First-principles data

MN12-SX run on tetragonal MgZr2Mo [P4/mmm, tetragonal], +2.25% uniaxial strain along [001] finished: theoretical bandgap energy = 0.00 eV
DFT-PBEsol run on orthorhombic Ge3NbO8 [Cmmm, orthorhombic] finished: theoretical bandgap energy = 0.00 eV
DFT (LDA) run on tetragonal WSe3 [P4/mbm, tetragonal] (remark: doubtful: the gap is so narrow that the bands may be crossed or inverted) finished: theoretical bandgap energy = 0.13 eV
DFT-HSE06 run on monoclinic RbBrI6 [C2/m, monoclinic], on the lattice of CsBrI6 finished: theoretical bandgap energy = 1.67 eV
r²SCAN+D3(BJ) run on C7H6N2O8 [C2] finished: theoretical bandgap energy = 2.51 eV
optB88-vdW run on trigonal AgAu5Ga2Bi2 [P3m1, trigonal] finished: theoretical bandgap energy = 0.00 eV
r²SCAN+D3(BJ) run on monoclinic ordered In0.5Ga0.5Te0.5S0.5 [Cm, monoclinic], Cm order with 50% unlike pairs finished: theoretical bandgap energy = 0.56 eV
HSE12 run on monoclinic Ti4Mo3 [Cm, monoclinic], +2% biaxial strain in the (010) plane finished: theoretical bandgap energy = 0.00 eV
DFT-HSE06 run on GaAl5As6 [Pmm2], at 2 GPa finished: theoretical bandgap energy = 2.05 eV
PBEsol+SOC run on cubic FeIrPtGa [F-43m, cubic] finished: theoretical bandgap energy = 0.00 eV
SCAN run on Cu4Al2InBS8 [C2], -1% biaxial strain in the (001) plane finished: theoretical bandgap energy = 1.75 eV
GFN1-xTB (tight binding) run on hexagonal ordered W0.25Mo0.75Se2 [P-6m2, hexagonal], -1% biaxial strain in the (0001) plane (remark: doubtful: it relaxed to a cell whose proportions differ from the given one's by over 8%) finished: theoretical bandgap energy = 1.02 eV
HISS+SOC run on monoclinic TaNb2Mo8 [C2/m, monoclinic], -1% biaxial strain in the (001) plane finished: theoretical bandgap energy = 0.00 eV
DD-r²SCANH run on monoclinic C4H11NO2 [P2_1/c, monoclinic], at 3 GPa finished: theoretical bandgap energy = 9.27 eV
PBEsol+D3(BJ) run on monoclinic LiCdInSe3 [Cm, monoclinic] finished: theoretical bandgap energy = 1.08 eV
DFT-HSE06 run on orthorhombic BeHgCuSe3 [Imm2, orthorhombic] finished: theoretical bandgap energy = 0.00 eV